Computed values

[HSEsol] LuCuCdAs2 [P3m1]: calculated band gap = 0.5 eV
[PET-OMat-S (machine-learned potential)] Co4Pt4Si3Ge [Pm]: formation energy = -0.4 eV/atom
[EV93] Pb3ZnSTe3 [R3m]: hole mass (harmonic mean over directions) = 0.767 m_e, median energy of the optical transitions = 3.962 eV
[SOGGA] MoCuSe3Te [Pm]: density of states within about 0.2 eV of the Fermi level = 0.615 states/eV per atom